DFT results

## Cl$_2$ on the (111) face of fluorinated bixbyite Y$_2$O$_3$ with 3.1 bridging F/nm², coverage 0.52 per nm², reacted: split into Cl (on Y) and Cl (on O), 1 Cl-Cl bond opened
HSE06-D3//r2SCAN+rVV10 results
remark: not checked against measurements; other products may be lower
reactive chemisorption energy, gas-phase reference (negative = exothermic): -2.24 eV

## θ-TaN(0001) with a full layer of NH in the next N sites and adsorbed SiH$_2$I$_2$, coverage 1.12 per nm², reacted: split into SiH2I (on N) and I (unbound), 1 I-Si bond opened
vdW-DF2 results
remark: not checked against measurements; an idealized termination; other products may be lower
reactive chemisorption energy, gas-phase reference (negative = exothermic): -0.28 eV

## Si2H6 adsorbed on bare TiN(111), ending in Ti, coverage 1.08 per nm², reacted: split into Si2H3 (on Ti) and 3 × H (on Ti), 3 Si-H bonds opened
rev-vdW-DF2 results
remark: the same calculation in r2SCAN+rVV10 missed its lab check; other products may be lower
reactive chemisorption energy, gas-phase reference (negative = exothermic): -7.36 eV

## TaF$_5$(ads) on bare monoclinic-phase HfO$_2$(-111), coverage 0.76 per nm², reacted: split into TaF4 (on Hf and O) and F (on Hf), 1 Ta-F bond opened
rev-vdW-DF2//r2SCAN+rVV10 results
remark: not checked against measurements; counts from the monomer, though the vapour can be largely dimers; other products may be lower
reactive chemisorption energy, gas-phase reference (negative = exothermic): -3.37 eV

## WF$_6$ on GaN(10-10) with OH on all top Ga sites and H on all top N sites, one per site, coverage 1.01 per nm², reacted: WOF6 (with O from the surface, on Ga)
ωB97M-V//r2SCAN+rVV10 results
remark: not checked against measurements; other products may be lower
reactive chemisorption energy, gas-phase reference (negative = exothermic): -1.54 eV

## ZrCp(NMe2)3 adsorbed on α-cristobalite SiO2(101) with 4.9 F per nm², coverage 0.61 per nm², reacted: split into ZrC9H17N2F (with F from the surface, unbound) and C2H6N (on Si), 1 Zr-N bond opened
HSE06-D3//r2SCAN+rVV10 results
remark: not checked against measurements; other products may be lower
reactive chemisorption energy, gas-phase reference (negative = exothermic): -1.47 eV

## NF$_3$/wz-ZnO(10-10) (clean), coverage 0.75 per nm², reacted: split into NF (on O) and 2 × F (on Zn), 2 F-N bonds opened
r2SCAN+rVV10 results
remark: not checked against measurements; other products may be lower
reactive chemisorption energy, gas-phase reference (negative = exothermic): -2.95 eV

## acetic acid adsorbed on AlN(0001), with OH on three in four of the top Al atoms and H2O on the rest, coverage 1.00 per nm², reacted: split into C2H3O2 (on Al) and H (on O), 1 O-H bond opened
RPBE-D3//r2SCAN+rVV10 results
remark: not checked against measurements; the slab has an unscreened polarization field; the surface is metastable, as it has a lower form; other products may be lower
reactive chemisorption energy, gas-phase reference (negative = exothermic): -0.79 eV

## SiHCl$_3$ adsorption on clean Ia-3 In$_2$O$_3$(111), coverage 0.56 per nm², reacted: split into SiHCl2 (on O) and Cl (on In), 1 Si-Cl bond opened
r2SCAN+rVV10 results
remark: not checked against measurements; other products may be lower
reactive chemisorption energy, gas-phase reference (negative = exothermic): -3.22 eV

## trisilylamine adsorbed on fluorinated rutile TiO2(110), with 5.2 terminal F and 5.2 bridging F per nm², coverage 0.87 per nm², reacted: split into Si3NH7F2 (with F2 from the surface, unbound) and H2 (unbound), 2 Si-H bonds opened and 1 H-H bond formed
HSE06-D3//r2SCAN+rVV10 results
remark: not checked against measurements; electrons probably enter the slab's conduction band, so it's sensitive to the cell and method; depends on the slab's thickness; the surface is metastable, as it has a lower form; other products may be lower
reactive chemisorption energy, gas-phase reference (negative = exothermic): -2.69 eV

## SiMe3Cl adsorbed on bare Nb(110), coverage 0.81 per nm², reacted: split into SiC3H9 (on Nb) and Cl (on Nb), 1 Si-Cl bond opened
rev-vdW-DF2 results
remark: the same calculation in r2SCAN+rVV10 missed its lab check; other products may be lower
reactive chemisorption energy, gas-phase reference (negative = exothermic): -2.54 eV

## AlEt3 adsorbed on Ge(100)-(2×1), with one OH and one H on each dimer, and every OH on the same side of the row, coverage 0.78 per nm², reacted: split into AlC4H11O (with OH from the surface, on O) and C2H5 (on Ge), 1 Al-C bond opened
ωB97M-V//r2SCAN+rVV10 results
remark: not checked against measurements; counts from the monomer, though the vapour can be largely dimers; other products may be lower
reactive chemisorption energy, gas-phase reference (negative = exothermic): -3.00 eV

## F$_2$(ads) on clean Cu(100), coverage 0.99 per nm², reacted: split into 2 × F (on Cu), 1 F-F bond opened
r2SCAN+rVV10 results
remark: this method missed its lab check
reactive chemisorption energy, gas-phase reference (negative = exothermic): -6.71 eV

## WF6 adsorbed on β-Si3N4(0001) with 6.0 Cl and 6.0 NH per nm², coverage 0.67 per nm², reacted: split into WF5Cl (with Cl from the surface, unbound) and F (on Si), 1 W-F bond opened
rev-vdW-DF2//r2SCAN+rVV10 results
remark: not checked against measurements; other products may be lower
reactive chemisorption energy, gas-phase reference (negative = exothermic): -0.57 eV